Calculated properties

DFT-r2SCAN predicts that AsRu2Si (Pmn2_1, No. 31) has a formation energy of -0.46 eV/atom.

r²SCAN+rVV10 gives HgTa3Te6 (P-3m1, No. 164) a formation energy of -0.33 eV/atom.

spin-polarised G0W0 from r²SCAN gives double perovskite Ba2MnMoO6 (start: r²SCAN) a margin from the conduction edge up to the lowest empty d level by G0W0 from r2SCAN of 0.00 eV.

DFT-r2SCAN predicts that SrCoOS (P63mc) has a calculated band gap of 1.39 eV.